First-principles data

B3LYP-D4/C-PCM with no outer waters run on water-solvated C5H9NO4, singlet, protonated at amine N and carboxyl O; ligand, in any protonation state: L-glutamate finished: length of the O–H bond to the most positive H atom = 0.977 angstrom, zero-point vibrational energy = 400.9 kJ mol⁻¹
B3LYP-D4/C-PCM with no outer waters run on dication [W(OH)2(H2O)4]²⁺ in water, six-coordinate octahedral, total spin 1 finished: length of the O–H bond to the most positive H atom = 0.974 angstrom, zero-point vibrational energy = 331.8 kJ mol⁻¹, CN(W) = 6